* otherwise H-terminated Si(110), band of the bend of SiH bonded to three Si (2 modes per cell) at the reacting site after the step Si2H6(g) → Si2H5* + H* (at two bonded surface atoms (bare Si and bare Si)), 1.3 nm² surface cell: PBEsol (remark: the product may have lower forms) harmonic wavenumber (intensity-weighted mean) 594 cm-1
* a-SiO₂ surface at a coverage of 4.1 OH/nm², band of the torsion of OH bonded to Si (the higher in wavenumber of 2 such; one mode per cell) at the reacting site after the step O-H* + HfCl4 → O-HfCl3* + HCl, 1.5 nm² surface cell: r2SCAN+rVV10 (remark: such values missed their lab check in r2SCAN+rVV10; one small patch, and a learned potential made the glass; the product may have lower forms; less sure, as it couples to atoms that were held) harmonic wavenumber 595 cm-1, harmonic wavenumber with D in place of H 437 cm-1
* β-Si3N4(0001) with 6.0 NH2 and 6.0 NH per nm², gain peak (mostly the symmetric N-H stretch of weakly hydrogen-bonded NH2 bonded to Si; the higher in wavenumber of 2 such) in the infrared difference spectrum (after less before, reacting groups only, field normal to the surface, 20 cm-1 line width) of the step N-H* + Hf(MeCp)2Me(OMe) → N-Hf(MeCp)2(OMe)* + CH4, 1.5 nm² cell: r2SCAN+rVV10 (remark: such values missed their lab check in r2SCAN+rVV10; the product may have lower forms) harmonic wavenumber 3496 cm-1